First-principles data

cubic lead titanate by PBE => energy of formation -2.3 eV per atom [observed: PbTiO3 (distorted CaTiO3 type, P4mm): formation enthalpy = -2.485 eV/atom (298 K)]
ZrMo2O8 (P-3m1) by PBE+D3(BJ) => energy of formation -2.4 eV per atom
Ba2CrVS6 (P-3m1) by PBE (remark: doubtful: it includes the strain energy of another functional's geometry) => energy of formation -1.3 eV per atom
HfZrO4 (P21/m) by PBE (remark: doubtful: it includes the strain energy of another functional's geometry) => energy of formation -3.5 eV per atom
O6Pb2SnTi (P4/mmm) by PBE (remark: doubtful: it includes the strain energy of another functional's geometry) => energy of formation -1.7 eV per atom
LaO6ScY2 (R3) by LDA => energy of formation -3.8 eV per atom
ordered PbS0.5Se0.25Te0.25 (R3m) by PBE => energy of formation -0.5 eV per atom
ordered PbZr0.5Ti0.5O3 (P4/mmm) by r²SCAN => energy of formation -2.6 eV per atom